Calculated properties

Lu$_{13}$Ni$_6$ [No. 204] | DFT-r2SCAN | crystal density 9.99 g/cc | decomposition energy (negative if stable) 84 meV/atom | E$_{coh}$ 4.65 eV atom⁻¹ | DOS(E$_F$) 0.97 per eV per atom
KTiF$_3$ [No. 12] | r2SCAN+U | volume 14.8 Å3/atom
L12 NbCo$_3$ [No. 221] | DFT-r2SCAN | G 81 GPa | Young's modulus 219 GPa
VRuP [No. 62], spin-unpolarized | DFT-r2SCAN | G 101 GPa | Young's modulus 269 GPa
Lu(OH)$_2$Br [No. 11] | r2SCAN+D4 | magnetization M 0.00 Bohr magnetons per atom
YCrRuB$_6$ [No. 44], spin-unpolarized | DFT-r2SCAN | volume 9.5 Å3/atom
Li$_2$BaMgAs$_2$ [No. 12], spin-unpolarized | DFT-PBE | volume 23.2 Å3/atom
Li$_4$Ba$_3$Bi$_2$As$_2$ [No. 71] | r2SCAN+rVV10 | volume 26.8 Å3/atom
Cs$_3$SnCl [No. 194] | DFT-PBE | crystal density 3.37 g/cc | decomposition energy (negative if stable) 216 meV/atom | E$_{coh}$ 2.07 eV atom⁻¹ | DOS(E$_F$) 0.51 per eV per atom
SrIrO$_3$ [No. 167] | DFT-r2SCAN | energy of the lowest non-ferromagnetic order relative to the ferromagnetic state 27 meV per magnetic atom
Bi$_2$I$_3$Cl$_3$ [No. 5] | DFT (LDA) | volume 36.1 Å3/atom
Hf$_2$Zr$_3$SnSb$_3$ [No. 63] | DFT-r2SCAN | volume 22.0 Å3/atom
Y$_2$Mo$_3$Si$_4$ [No. 14] | DFT-r2SCAN | crystal density 6.36 g/cc | decomposition energy (negative if stable) 7 meV/atom | E$_{coh}$ 5.55 eV atom⁻¹ | DOS(E$_F$) 0.32 per eV per atom
ScHfRhPt [F-43m] | DFT-PBE | crystal density 12.18 g/cc | decomposition energy (negative if stable) 68 meV/atom | E$_{coh}$ 6.44 eV atom⁻¹ | DOS(E$_F$) 0.71 per eV per atom
Y$_2$WO$_6$ [No. 8] | DFT-r2SCAN | crystal density 7.12 g/cc | E$_{coh}$ 6.84 eV atom⁻¹; vs measured: Y2WO6 (P21/m): density = 6630 kg/m³, or 6.63 g/cm³
BaThAs$_2$ [No. 166] | r2SCAN+rVV10 | bulk elastic modulus 63 GPa